Within TPSS, tetragonal Pb2FeMoO6 (P4/mmm) (remark: doubtful: it includes the strain energy of another functional's geometry) is found to have a formation energy from the elements of -1.47 eV atom⁻¹. hexagonal Zr3IrPdIn3 (P-6) was studied in PBEsol, where its formation energy from the elements equals -0.63 eV atom⁻¹. V12SnAs3 (Fm-3) was studied in PET-MAD-S 1.6 (machine-learned potential), where its formation energy from the elements equals -0.42 eV atom⁻¹. Within LAK, monoclinic BaSrTiSe4 (P2_1/m) (remark: doubtful: it includes the strain energy of another functional's geometry) is found to have a formation energy from the elements of -1.86 eV atom⁻¹. Within HSE06, monoclinic Pt16ZrBi (C2/m) is found to have a formation energy from the elements of -0.33 eV atom⁻¹. Within r2SCAN-L, monoclinic FeNi8Au2 (C2/m) (remark: doubtful: it includes the strain energy of another functional's geometry) is found to have a formation energy from the elements of 0.06 eV atom⁻¹. Within r2SCAN+rVV10, tetragonal Ca2NiCu3Ga4 (P-4m2) is found to have a formation energy from the elements of -0.36 eV atom⁻¹. Within HSE06, monoclinic Mg2PbZnTe4 (Cm) (remark: doubtful: it includes the strain energy of another functional's geometry) is found to have a formation energy from the elements of -0.69 eV atom⁻¹. Within rMS-RPBEl, monoclinic RuFeP4 (P2/m) is found to have a formation energy from the elements of -0.54 eV atom⁻¹. Within PET-OMat-S (machine-learned potential), tetragonal Co2B (I4/mcm) is found to have a formation energy from the elements of -0.26 eV atom⁻¹. Within vdW-DF, orthorhombic IrCuN4 (Cmmm) is found to have a formation energy from the elements of 1.15 eV atom⁻¹. orthorhombic CsTlF2 (Amm2) was studied in HSE06, where its formation energy from the elements equals -2.20 eV atom⁻¹.